Computed values

Crystal; Symmetry; System; Functional; Remark; E_f [eV]
Ga5RuSc; #123; O_i[0], 28-atom cell, from the pure elements; HSE06 hybrid DFT; doubtful: it includes the strain energy of another functional's geometry; -2.16